First-principles data

When Cl replacing Al at the Σ5 (310) symmetric tilt boundary about [001] in the θ phase CuAl2 (most stable site, one solute atom per 0.91 nm²) is calculated with r²SCAN, the shortest Cl–Al interatomic distance involving the solute is 2.43 Å, the Cl solute charge from Bader analysis is -1.07 e and the Voronoi volume VV of solute Cl is 18.3 Å3.